First-principles data

tetragonal MgAg₂SiSe₄ (I4̄2m); r²SCAN; lowest q = 0 optical phonon frequency ν_opt (minus sign if imaginary): 38.68 cm⁻¹
tetragonal SrPt₂GaAl (I4̄m2); MACE-MPA-0 (machine-learned potential); lowest q = 0 optical phonon frequency ν_opt (minus sign if imaginary): 81.42 cm⁻¹
rhombohedral ordered Cd₀.₃₇₅Zn₀.₆₂₅Se₀.₅Te₀.₅ (R3m); Stillinger-Weber (force field); lowest q = 0 optical phonon frequency ν_opt (minus sign if imaginary): 22.82 cm⁻¹
hexagonal Ba₅Mg (P6̄2m); HISS; lowest q = 0 optical phonon frequency ν_opt (minus sign if imaginary): 28.30 cm⁻¹
cubic TaRuAgAl (F4̄3m); MACE-MPA-0 (machine-learned potential); lowest q = 0 optical phonon frequency ν_opt (minus sign if imaginary): 105.5 cm⁻¹
orthorhombic CdRu₂P (Cmcm); MACE-MPA-0 (machine-learned potential) (remark: doubtful: it relaxed to a cell whose proportions differ from the given one's by over 8%); lowest q = 0 optical phonon frequency ν_opt (minus sign if imaginary): 86.56 cm⁻¹
trigonal Na₃LaAs₂ (P3̄m1); PET-MAD-S 1.6 (machine-learned potential); lowest q = 0 optical phonon frequency ν_opt (minus sign if imaginary): 82.47 cm⁻¹
trigonal Ta₃TiC₂Si₂ (P3m1); GGA-PBEsol; lowest q = 0 optical phonon frequency ν_opt (minus sign if imaginary): 83.24 cm⁻¹
Ti10Zn8InGa (I4/mmm); GGA-PBEsol; lowest q = 0 optical phonon frequency ν_opt (minus sign if imaginary): 65.48 cm⁻¹
tetragonal MgNi₂B₂ (I4/mmm); HSE; lowest q = 0 optical phonon frequency ν_opt (minus sign if imaginary): 214.1 cm⁻¹
Zn6SnSiNF (F-43m); GGA-PBEsol; lowest q = 0 optical phonon frequency ν_opt (minus sign if imaginary): -143.9 cm⁻¹
tetragonal ordered CoIr₂Ga₀.₅Al₀.₅ (P4/mmm); r2SCAN+rVV10; lowest q = 0 optical phonon frequency ν_opt (minus sign if imaginary): 83.69 cm⁻¹